Computed values

r2SCAN predicts that a (11-20)-oriented surface of MgSn2As2 (magnesium tin arsenide) (space group R-3m) (6.1 Å slab) has a surface energy of 0.54 J/m2.
HSE06 gives a (001)-oriented surface of Ta2WO6 (tantalum tungsten oxide) (space group P42/mnm) (12.7 Å slab) (remark: doubtful: it includes the strain energy of another functional's geometry) a surface energy of 2.03 J/m2.
r2SCAN gives a (11-20)-oriented ordered W0.75Mo0.25C surface (space group P-6m2) (4.3 Å slab) a surface energy of 3.97 J/m2.
PET-OMAD-S (machine-learned potential) gives a (010)-oriented intermetallic Ta3Mo2Rh surface (space group Cmmm) (20.1 Å slab) a surface energy of 3.30 J/m2.
HISS gives a (100)-oriented surface of ZrIrP (zirconium iridium phosphide) (space group Pnma) (6.5 Å slab) (remark: doubtful: it includes the strain energy of another functional's geometry) a surface energy of 2.58 J/m2.
PBEsol gives the (100) surface of Y2Rh2Zn (space group C2/c) (14.3 Å film) a surface energy of 1.47 J/m2.
r²SCAN+D3(BJ) gives a (010)-oriented surface of BeCdSe2 (beryllium cadmium selenide) (space group Pmc21) (7.0 Å slab) a surface energy of 0.57 J/m2.
PET-MAD-S 1.6 (machine-learned potential) gives a (100)-oriented surface of cesium tetrafluoroarsenate(III) (space group C2) (11.4 Å slab) a surface energy of 0.11 J/m2.
HISS predicts that a (110)-oriented intermetallic CoNi4Cu5 surface (space group C2/m) (10.1 Å slab) (remark: doubtful: it includes the strain energy of another functional's geometry) has a surface energy of 0.82 J/m2.
LDA gives the (100) surface of BaSrSi (space group Pnma) (12.6 Å film) (remark: doubtful: it includes the strain energy of another functional's geometry) a surface energy of 0.78 J/m2.
HISS gives a (010)-oriented surface of TiV2C2 (titanium vanadium carbide) (space group Immm) (6.0 Å slab) (remark: doubtful: it includes the strain energy of another functional's geometry) a surface energy of 2.48 J/m2.
r2SCAN gives a (100)-oriented ordered Ba0.5Ca0.5Te2 surface (space group P4/nbm) (3.4 Å slab) a surface energy of 0.49 J/m2.